First-principles data

- ZrPtSn (F-43m): Boltzmann equation in r²SCAN+rVV10 share of the lattice thermal conductivity that is tunnelling between modes at 300 K by the Boltzmann equation in r2SCAN 0.39 %, ratio of the best direction's lattice thermal conductivity to the worst's at 300 K by the Boltzmann equation in r2SCAN 1.00, lattice thermal conductivity in its worst direction at 300 K by the Boltzmann equation in r2SCAN 17.49 W/(m K), mean width of the phonons, as a share of their frequency, at 300 K by the Boltzmann equation in r2SCAN 0.35 %, mean lattice thermal conductivity in r2SCAN with dispersion forces at 300 K 17.5 W/(m K)
- Cd₂Sn₂As₃P (C2): HSEsol volume 26.8 Å³ per atom
- Ba2VO4 (P21/c): HSE06 calculated band gap 2.57 eV
- Hg2GeSiP4 (I-4): HSE06 net magnetic moment 0.00 μB per atom
- B32 NaTl: r²SCAN bulk modulus 24 GPa
- La₄Te₇ (P-4b2), temperature: 300: r²SCAN+rVV10 (remark: without scattering by electrons; metallic, and in good metals electrons carry most of the heat; the lattice part leaves out scattering by electrons, so may be too high) lattice thermal conductivity in its best direction at 300 K by the Boltzmann equation in r2SCAN 2.16 W/(m K), mean lattice thermal conductivity with one isotope of each element at 300 K by the Boltzmann equation in r2SCAN 2.14 W/(m K), lattice thermal conductivity along a at 300 K by the Boltzmann equation in r2SCAN 2.16 W/(m K), lattice thermal conductivity along b at 300 K by the Boltzmann equation in r2SCAN 2.16 W/(m K), lattice thermal conductivity along c at 300 K by the Boltzmann equation in r2SCAN 2.03 W/(m K)
- Pt₈Si₂B(40-1) (C2/m): r²SCAN surface energy 1.69 J/m²
- Rb2NdAs5O15 (Cc): r²SCAN electronic permittivity by r2SCAN 2.81
- AlB2-type HfB₂ (P6/mmm): G₀W₀@r²SCAN narrowing of the bands at the Fermi level by G0W0 from r2SCAN -1 %, occupied bandwidth by G0W0 from r2SCAN 14.38 eV, quasiparticle weight Z at the Fermi level by G0W0 from r2SCAN 0.783
- Ba₃AlAs₃ (Cmce): a model fitted to full electron-phonon transport (PBEsol, on bands fitted to HSE06's) peak power factor with electrons 4 μW/(cm K²)
- AlSe(0001) (P6₃/mmc): r²SCAN+rVV10 ionization potential 5.81 eV
- CuPtO₂ (Pmna): r²SCAN net magnetic moment 0.00 μB per atom